Calculated properties

Q: What does DFT-PBEsol give for orthorhombic HfZr$_{2}$GeO$_{8}$ (Amm2, no. 38)?
A: The atomic volume is 10.8 Å3/atom.